DFT results

## SnBiSbTe₄, sheet, +3% in-plane biaxial strain
LDA results
electron affinity: 4.91 eV